First-principles data

Ni8Li (I4/mmm) by r2SCAN meta-GGA -> magnetization M 0.6 μB/atom
CdMnOS (Pmmn), spins parallel by WC -> magnetization M 1.1 μB/atom
chromium disilicide (P4/mmm) by r2SCAN meta-GGA (remark: not the ground state) -> magnetization M 0.6 μB/atom
Co4Fe2PtNi3 (P4mm) by r2SCAN meta-GGA -> magnetization M 1.6 μB/atom
Ni5Pd (P4/mmm), spins ferromagnetic by HSE06 hybrid DFT -> magnetization M 0.8 μB/atom
cubic perovskite thallium manganese trifluoride, +2% uniaxial strain along [001] by B3PW91 -> magnetization M 0.0 μB/atom
FeRu2Ga (Fm-3m), at 6 GPa by LAK -> magnetization M 1.1 μB/atom
La2Mn2Al2C (C2/m) by BLYP -> magnetization M 0.6 μB/atom
TiMnCo6 (P4/mmm) by DFT-LDA -> magnetization M 0.0 μB/atom
Rb2PuCl6 (P-3m1) by HISS -> magnetization M 0.4 μB/atom
Ti2Si2O7 (C2/m), +2.25% uniaxial strain along [010], other dimensions held by DFT (PBEsol) -> magnetization M 0.2 μB/atom
NaFeF3 (Cmcm), -2% uniaxial strain along [010] by DFT (PBEsol) -> magnetization M 0.8 μB/atom
MoFeCoGe (F-43m) by DFT (PBEsol) -> magnetization M 0.7 μB/atom
Sr3Fe2O4Br2 (I4/mmm) by DFT (PBEsol) -> magnetization M 0.6 μB/atom
MnV5B8 (C2), -1.5% biaxial strain in the (100) plane by HSE06 hybrid DFT -> magnetization M 0.2 μB/atom
Au4Mn2Li3 (C2/m) by DFT (PBEsol) -> magnetization M 0.9 μB/atom
CrO3 (Pm-3m) by DFT (PBEsol) (remark: not the ground state; doubtful) -> magnetization M 0.8 μB/atom
Ba2CoPO6 (Fm-3m), spins alternating (001) planes by HSE06 hybrid DFT -> magnetization M 0.0 μB/atom
Fe2IrZn (Cmmm), spins parallel by DFT (PBEsol) -> magnetization M 1.2 μB/atom
Fe3Co2PtNi6 (Pm) by SCAN -> magnetization M 1.4 μB/atom
HfZr2CrC4 (P-1), C2/m order by r2SCAN meta-GGA -> magnetization M 0.2 μB/atom
Ir3Co4 (R3m), +1% uniaxial strain along [1-100] by HSEsol -> magnetization M 1.2 μB/atom
neptunium disilicide (C2/c), +3% biaxial strain in the (010) plane by rVV10 -> magnetization M 0.0 μB/atom
Ta5VPt2 (P-4m2), spins alternating (001) planes by TM -> magnetization M 0.0 μB/atom